{"compound": "amorphous InGaZnO₄ generated with a cooling rate of 3 K/ps", "system": "Ga atom (bonded to 4 O; 3.72 Å from the defect) at an O vacancy (charge +2; the missing O was bonded to 2 Ga and 2 Zn; nearest metals Ga at 2.1 Å, Zn at 2.2 Å, Zn at 2.3 Å, Ga at 2.3 Å and In at 3.4 Å)", "method": "DFT-r2SCAN", "remark": "not checked against measurements; a learned potential made the glass; without the cell's charged background, about 0.2 eV higher per unit of positive charge; with the core hole its sign may differ", "initial-state Ga 1s core-level shift (CLS) from the mean Ga binding energy in the defect-free film [eV]": 0.43, "Ga 1s binding energy shift in the initial-state approximation, relative to the same atom without the defect [eV]": 0.30}
{"compound": "unsaturated bond on a Ga atom bonded to three N atoms, close to the interface of Al₂O₃ on Al₀.₂₅Ga₀.₇₅N(0001)", "system": "0.9 Å into the Al0.25Ga0.75N from interface 1, the Ga face, (0001), of Al0.25Ga0.75N against Al2O3, total charge 0, reaction: Ga-H + H2O → Ga-OH + H2", "method": "DFT-r2SCAN", "remark": "one path at one site in one model; the products have a lower arrangement; not checked against measurements", "reverse barrier [eV]": 0.82, "reaction energy ΔEr (EFS − EIS) [eV]": -0.05}
{"compound": "aluminum nitride (AlN)", "system": "rhenium at the aluminum position, in its lowest form at each charge", "method": "DFT-HSE06", "remark": "not checked against measurements", "E(+1/+2) - E_VBM [eV]": 2.31, "pressure coefficient of the energy separation from the VBM up to the (+2/+1) level [meV/GPa]": -6, "pressure coefficient of the depth of the (+2/+1) charge transition level below the conduction band edge [meV/GPa]": 50}
{"compound": "CH₂CH(a) → CH₂(a) + CH(a) at the Al-terminated Al₃Ta(110) surface", "method": "r2SCAN+rVV10//rev-vdW-DF2", "remark": "not checked against measurements", "reaction energy E_rxn, non-interacting separate adsorbates [eV]": 0.14}
{"compound": "TS3 (Si–N bond cleavage by NH₃, Si nitride model cluster Si(NHSiH₃)₂F-NHSiH₃, aqueous phase)", "system": "3 further explicit waters, etchant at 1 mol/L, associative path; at this point: Si-N forms", "method": "ωB97M-V/SMD//B3LYP-D4", "bond order (Wiberg) of the Si–N linkage to the departing fragment": 0.42, "IAO atomic charge at the Si centre [e]": 1.78, "net atomic charge of the leaving N from IAO population analysis [e]": -0.92, "bond order (Wiberg) of the nascent Si–N bond": 0.11}
{"compound": "5-atom Cu cluster on TiN(111), with a full layer of O in the places of the next N, and H on one O in three", "system": "lowest form found, unreacted with the surface", "method": "DFT-PBEsol", "remark": "the same calculation in r2SCAN+rVV10 missed its lab check; the intact adatom is only metastable; an idealized termination", "Eb = [n E_adatom/slab − E_cluster/slab − (n − 1) E_slab]/n [eV]": 1.26, "E_(N−1) + E1 − EN (adsorbed clusters and isolated adatom) [eV]": 1.98}
{"compound": "Cu₂O(100) surface bearing 5.6 bridging OH groups per nm², representing the native oxide of copper", "system": "reaction Ru(C6H6)(chd) → C12H13Ru* + H* (by C-H scission, and then H2O leaves to the gas, taking the surface's OH with it; Ru(C6H6)(chd) = (benzene)(1,3-cyclohexadiene)ruthenium), 1.43 nm² cell, gas at 10 Pa", "method": "transition-state theory on r2SCAN+rVV10", "remark": "this method missed its lab check on sticking probabilities; a lower path may exist", "Arrhenius activation energy referenced to the adsorbed state at 250 °C [eV]": 1.45, "log10 of the prefactor of the reaction from the adsorbed state in s⁻¹ at 250 °C": 13.3, "log k (base 10, k in s⁻¹) for the surface reaction from the adsorbed state at 250 °C": -0.7, "log10 of the reverse rate constant in s⁻¹ at 250 °C": -0.7, "log10 of the reactive sticking coefficient at 250 °C": -9.7}
{"compound": "PH₃ on an otherwise clean Mo(110) surface", "system": "coverage 0.89 per nm², intact", "method": "r2SCAN+rVV10", "remark": "at best metastable, as a reacted form is lower in r2SCAN+rVV10", "surface deformation energy [eV]": 0.05, "molecular deformation energy on adsorption [eV]": 0.12, "adsorbate-slab interaction energy, excluding deformation energies [eV]": -0.69, "Ec^nl contribution to E_ads [eV]": -0.22, "zero-point energy change upon adsorption (ΔZPE) [eV]": -0.04, "highest adsorbate harmonic frequency [cm⁻¹]": 2338}